[PBEsol] NdIrInAl4 [P4/mmm]: near-Fermi-level density of states (DOS, window half-width ≈ 0.4 eV) = 0.994 states/eV per atom, spin polarization around the Fermi energy = 70.73 %, largest single-site spin moment (m_max) = 2.990 Bohr magnetons
[r2SCAN] VTa₇C₈ [#2]: near-Fermi-level density of states (DOS, window half-width ≈ 0.4 eV) = 0.339 states/eV per atom
[HSE06] Ga₂Pd₃Mg₃ [#63]: near-Fermi-level density of states (DOS, window half-width ≈ 0.4 eV) = 0.294 states/eV per atom
[LDA] TaTe3 [P21/m], sheet, 1 layer: E_f = -0.17 eV/atom
[PET-OMat-S (machine-learned potential)] WV₈ [#139], (101)-oriented surface, 11.3 Å thick film: surface energy = 2.57 J/m²
[HSE06] Mn₂Rb₃Br₇ [#139], (100)-oriented surface, 7.9 Å thick film (remark: not the ground state): EA = 2.38 eV
[r2SCAN] FeCa₃N₃ [#63]: largest single-site spin moment (m_max) = 2.283 Bohr magnetons
[r²SCAN+rVV10] SnAt2 [P63mc], sheet, 1 layer: mean nearest-neighbor separation = 3.263 Å, thickness between the outermost atoms = 3.895 Å, lattice constant a = 4.535 Å
[HSE06+D3(BJ)] AsTeS2 [P1], I substituting for S (site 1 of 4), 25% I: calculated HOMO-LUMO gap = 0.000 eV
[N12] Sn₂Ni₈Sb [#71], (001)-oriented surface, 16.4 Å thick film: E_vac − EF = 4.19 eV
[PBEsol] ZnRuZr₂ [#123], (110)-oriented surface, 4.6 Å thick film: surface energy = 1.83 J/m²
[PET-OMat-S (machine-learned potential)] Rb₂GeClBr₃ [#71], (100)-oriented surface, 10.3 Å thick film: surface energy = 0.09 J/m²
[PBEsol] InY₄Se₂S [#139]: C33 = 201.2 GPa, C44 = 26.66 GPa, highest Γ-point phonon frequency of the simulation cell = 282.5 cm-1, ΔE_mix vs. I4/mmm Y₄InSe₃ and I4/mmm Y₄InS₃ = 1.407 meV per atom, νH = 0.265, longitudinal acoustic velocity (polycrystalline average) = 4.837 km s⁻¹
[HSE06] Hf₂Ge [#140], substitutional indium on the germanium site, substituted fraction x = 1/8: substitutional energy = 2.11 eV
[PBEsol] CsYSnCl6 [P312] (remark: without LO-TO splitting): highest Γ-point phonon frequency = 252 cm-1
[LDA] scandium nickel borocarbide (ScNi₂B₂C) [#139], (100)-oriented surface, 8.4 Å thick film: near-Fermi-level density of states (DOS, window half-width ≈ 0.2 eV) = 0.577 states/eV per atom
[r2SCAN] Ba2CuGa7 [Cmm2]: lattice constant a = 6.342 Å, b = 6.349 Å, cell parameter along the c axis = 10.84 Å
[r2SCAN] Pt₂BaAsSb [#11], (010)-oriented surface, 4.6 Å thick film: surface energy = 0.60 J/m²
[r²SCAN-L] RhFeTa₄ [#124], (101)-oriented surface, 7.8 Å thick film: E_vac − EF = 4.28 eV
[EAM (force field)] Cu₄Co₂Ni₅ [#8]: bulk modulus B0 = 158 GPa
[PBEsol] MoCoNi2Si5 [I-4m2]: lowest q = 0 optical phonon frequency ν_opt (minus sign if imaginary) = 127.4 cm-1
[PET-OMAD-S (machine-learned potential)] SnZnTi₆ [#200], neutral tin-site vacancy, 32-atom simulation cell, with respect to the elemental phases: formation energy E_f = 3.62 eV
[MS-PBEl] Al₂Cu₂Ca [#129], (100)-oriented surface, 8.3 Å thick film: E_vac − EF = 3.79 eV
[SevenNet-l3i5+D3(BJ) (machine-learned potential)] TiSi₄C₅ [#8]: bulk modulus B0 = 198 GPa